bismuthinite (bismuth(III) sulfide) in Pnma, no. 62 was studied in r2SCAN meta-GGA, where its optical dielectric constant calculated with r2SCAN equals 11.89. When it is measured, the electronic permittivity is 10.9 (orthorhombic).
NaAlS2 in R-3m was studied in r2SCAN meta-GGA, where its optical dielectric constant calculated with r2SCAN equals 4.76.
KBr in Pm-3m was studied in r2SCAN meta-GGA, where its optical dielectric constant calculated with r2SCAN equals 2.77. In experiments on KBr (phase not stated), the electronic permittivity is 2.39 (at 5 K or lower).
Within r2SCAN meta-GGA, Hg<sub>4</sub>OF<sub>2</sub> in I-42d, no. 122 is found to have an optical dielectric constant calculated with r2SCAN of 5.41.
RbSnBr3 in R3c was studied in r2SCAN meta-GGA, where its optical dielectric constant calculated with r2SCAN equals 4.19.
CdBaO<sub>2</sub> in Pnma, no. 62 was studied in r2SCAN meta-GGA, where its optical dielectric constant calculated with r2SCAN equals 4.65.
Zn<sub>2</sub>MgN<sub>2</sub> in P-3m1, no. 164 was studied in r2SCAN meta-GGA, where its optical dielectric constant calculated with r2SCAN equals 7.22.
Within r2SCAN meta-GGA, NbTeBr<sub>3</sub> in P2/c, no. 13 is found to have an optical dielectric constant calculated with r2SCAN of 6.09.